Computed values

| crystal | space group | case | method | remark | result | expt. |
|---|---|---|---|---|---|---|
| HgS | P63/mmc | - | DFT-PBE | - | density of states within about 0.2 eV of the Fermi level 0.196 states/eV per atom; mean Fermi velocity 4.225 10⁵ m/s | - |
| cementite-type Pd3P | - | under uniaxial strain of -1.6% in the [010] direction | revTPSS | - | density of states within about 0.4 eV of the Fermi level 0.383 states/eV per atom | - |
| Ga4Se3S | P3m1 | +2% biaxial strain in the (0001) plane, other dimensions held | PBE+D3(BJ) | - | calculated band gap 0.57 eV | - |
| Sc2Ru3Ni3C2 | P-4m2 | - | DFT-r2SCAN | - | volume 12.4 Å³/atom | - |
| K2TlInO2Se2 | Pmm2 | +1.2% shear strain between [100] and [001] | PET-OMat-S (machine-learned potential) | - | energy relative to the unstrained cell 0.068 meV/atom; shear stress 0.062 GPa | - |
| YGaAlN3 | Cm | +3% uniaxial strain along [100] | DFT-PBE | doubtful | hole mass (harmonic mean over directions) 1.978 m_e | - |
| Fe2Ni | P-3m1 | - | DFT-PBEsol | - | density of states within about 0.2 eV of the Fermi level 1.300 states/eV per atom; mean Fermi velocity 2.587 10⁵ m/s; largest spin moment on one atom 2.419 μB | - |
| lead gold tantalum oxide (Pb2AuTaO6) | #225 | - | DFT-PBE | - | density 10.33 g/cm³; mean distance to the nearest neighbour 2.193 Å; lattice constant a 8.297 Å; mean distance from the Au site to its 6 nearest neighbours 2.163 Å | - |
| MnFe6Pt intermetallic | #123 | - | DFT-PBEsol | doubtful | density 10.81 g/cm³; mean distance to the nearest neighbour 2.470 Å; lattice constant a 3.534 Å; lattice constant c 7.195 Å; mean distance from the Fe site to its 12 nearest neighbours 2.514 Å | - |
| rock-salt InP | Fm-3m | - | DFT-PBE | - | bulk modulus 74 GPa | bulk modulus = 130 GPa (NaCl, high-pressure phase, extrapolated to zero pressure, ADXD) |
| Ni2Al5 intermetallic | #194 | - | DFT-PBE | - | volume 14.3 Å³/atom | - |
| lithium vanadium niobium oxide (Li2VNbO6) | #38 | - | AM05 | doubtful | mean electron mass 5.02 m_e | - |